Calculated properties

- KCuPtS3 (space group Cmcm, orthorhombic): r2SCAN ΔE_f -0.6 eV/atom
- BeO(11-20) surface (space group R3m, rhombohedral): r2SCAN ionization potential 7.6 eV
- Mo2Ge2C (space group P63/mmc): r2SCAN net spin moment 0.0 μB per atom
- Ba15Ti16N32 (space group P4mm, tetragonal): r2SCAN mean atomic volume 16 A^3/atom